[PBEsol] tetragonal InAl₂NAs₂ in I-4m2, biaxial ε∥ = +1%, (001) plane: energy relative to the unstrained cell = 1.483 meV/atom, mean in-plane stress, positive in tension = 1.276 GPa